First-principles data

| compound | symmetry | case | method | remark | result | measured |
|---|---|---|---|---|---|---|
| UFe4Al8 | C2/m | In on the Al site (12-fold site), sublattice concentration 1/16 | HSE06 hybrid DFT | - | D(E) averaged from about 0.4 eV below to about 0.4 eV above EF 0.351 states/eV per atom; spin polarisation near the Fermi level -22.29 %; total spin moment per cell 21.12 μ_B; highest spin moment of any atom 2.534 μ_B | - |
| Hf2VZn | P4/mmm | - | r2SCAN meta-GGA | - | D(E) averaged from about 0.2 eV below to about 0.2 eV above EF 1.306 states/eV per atom; average Fermi velocity 2.651 10⁵ m/s | - |
| Hf4NO | P21/c | (001) surface, 14.0 Å film | HISS | - | D(E) averaged from about 0.2 eV below to about 0.2 eV above EF 0.473 states/eV per atom | - |
| Cu3Au-type VIr3 | - | (311) surface plane, film thickness 5.7 Å | DFT-LDA | - | workfunction 4.74 eV | - |
| AgCd2AlS4 | I-42m | - | PET-OMat-S (machine-learned potential) | - | E_form -0.71 eV per atom | - |
| ZrHf2SeS5 | Cm | - | DFT-LDA | doubtful: it includes the strain energy of another functional's geometry | ΔE_mix vs. P-31m ZrHf2Se6 and P-31m ZrHf2S6 1.304 meV per atom | - |
| HfTiAsP | P-6m2 | Sc substituting for Hf, 1 in 8 | r2SCAN meta-GGA | - | a 3.640 angstrom; cell length c 12.21 angstrom; average nearest-neighbor distance at the 6-coordinate dopant site 2.650 angstrom; lattice volume change on a per-atom basis 0.303 % | - |
| NbVW | Imma | neutral V vacancy, 36-atom cell, from the pure elements | SevenNet-l3i5 (machine-learned potential) | - | E_form 2.11 eV | - |
| CdC4N2H4Cl2 | C2/m | - | GW (G0W0 from r2SCAN) | - | calculated maximum gap around the Fermi energy 5.311 eV; calculated HOMO-LUMO gap 5.311 eV | - |
| InBiS2 | C2/m | (010) surface plane, film thickness 3.7 Å | HSE06 hybrid DFT | doubtful: it includes the strain energy of another functional's geometry | surface energy per unit area 0.22 J/m² | - |
| Ca4BiTe2Br | I4/mmm | (100) surface plane, film thickness 9.4 Å | r2SCAN meta-GGA | - | calculated band gap 1.52 eV | - |
| MgRhNiIn | F-43m | (110) surface plane, film thickness 8.8 Å | DFT (PBEsol) | - | workfunction 4.39 eV | - |
| AgGa2Se4 | P-42m | - | optB88-vdW | - | D(E) averaged from about 0.4 eV below to about 0.4 eV above EF 0.426 states/eV per atom | - |
| NaBiHf2O6 | C2/m | neutral O vacancy defect (2-fold site), 30-atom simulation cell | r2SCAN meta-GGA | - | maximum displacement of a host atom from its unrelaxed position 1.799 angstrom | - |
| TiMnFePt | F-43m | (110) surface plane, film thickness 8.5 Å | DFT (PBEsol) | doubtful | calculated band gap 0.00 eV | - |
| EuFe2P2 | I4/mmm | (101) surface, 3.5 Å film | HSEsol | - | net spin moment 2.51 μB/atom | - |
| La4NP2Bi | Cmcm | neutral P vacancy defect, 32-atom simulation cell | r2SCAN meta-GGA | - | mean radial shift ⟨Δr⟩ of the defect's first neighbours (negative if inward) 0.034 angstrom; maximum displacement of a host atom from its unrelaxed position 0.344 angstrom | - |
| HfMoFe4 | F-43m | - | PBEsol+DMFT | - | largest lasting magnetic moment of any d shell in the paramagnetic regime 0.643 μ_B; largest instantaneous d-shell magnetic moment 1.917 μ_B | - |
| MgSc6Ir5 | Immm | (001) surface plane, film thickness 13.7 Å | HSE06 hybrid DFT | - | D(E) averaged from about 0.2 eV below to about 0.2 eV above EF 0.471 states/eV per atom | - |
| SrLaAuSTe2 | Cmcm | - | SevenNet-l3i5 (machine-learned potential) | - | wavenumber of the lowest-lying optical phonon at the Brillouin zone centre (negative if imaginary) -25.46 cm-1 | - |
| IrPt6Pd | P4/mmm | neutral Pd vacancy, 32-atom cell | DFT (PBEsol) | - | D(E) averaged from about 0.4 eV below to about 0.4 eV above EF 1.446 states/eV per atom | - |
| Fe3PtNi2 | P4/mmm | (110) surface, 3.6 Å film | DFT-LDA | doubtful: it includes the strain energy of another functional's geometry | surface energy per unit area 3.08 J/m² | - |
| Fe2Co2Pt | R3m | neutral antisite Pt on the Fe sublattice (next to 6 Co and 6 Fe), 35-atom simulation cell | r2SCAN meta-GGA | - | D(E) averaged from about 0.4 eV below to about 0.4 eV above EF 0.736 states/eV per atom; spin polarisation near the Fermi level -60.60 %; total spin moment per cell 66.47 μ_B; highest spin moment of any atom 3.099 μ_B | - |
| VW2Si6 | C222 | (001) surface plane, film thickness 19.3 Å | TASK | - | workfunction 3.91 eV | - |
| Sc3RuCo2Sn3 | P-62m | - | DFT (PBEsol) | - | D(E) averaged from about 0.2 eV below to about 0.2 eV above EF 0.693 states/eV per atom; spin polarisation near the Fermi level -0.59 %; Voigt–Reuss–Hill shear modulus 52.62 GPa; Hill Young's modulus EH 138.7 GPa; C11 208.2 GPa; C12 120.1 GPa | - |
| Zr5Ge4 | P6_3/mcm | Ti on the Zr site (7-fold site), sublattice concentration 1/20 | vdW-DF3-opt2 | doubtful: it includes the strain energy of another functional's geometry | substitution energy 0.57 eV | - |
| monoclinic Cu2SiS3 | - | - | MACE-MPA-0 (machine-learned potential) | - | E_form -0.45 eV per atom | - |
| karrooite (MgTi2O5) | - | - | vdW-DF-cx | - | calculated maximum gap around the Fermi energy 2.863 eV; calculated HOMO-LUMO gap 2.863 eV | band gap = 3.4 eV (pseudobrookite) |
| Co6NiCu5 | Pm | Fe on the Co site (site 3 of 6), sublattice concentration 1/12 | r2SCAN+rVV10 | - | D(E) averaged from about 0.4 eV below to about 0.4 eV above EF 0.691 states/eV per atom; spin polarisation near the Fermi level -58.63 %; total spin moment per cell 24.67 μ_B; highest spin moment of any atom 3.023 μ_B | - |
| InGaAlP3 | P2_1 | - | HSE06 hybrid DFT | - | calculated maximum gap around the Fermi energy 2.219 eV; calculated HOMO-LUMO gap 2.219 eV | - |
| CdZn5O6 | P31m | neutral antisite Cd on the Zn sublattice (site 2 of 2), 36-atom host supercell, chemical potentials taken from the elemental phases | PBEsol+D3(BJ) | doubtful: it includes the strain energy of another functional's geometry | E_form 0.81 eV | - |
| GaAl2As3 | P3m1 | - | HSE06 hybrid DFT | - | calculated maximum gap around the Fermi energy 2.034 eV; calculated HOMO-LUMO gap 2.034 eV | - |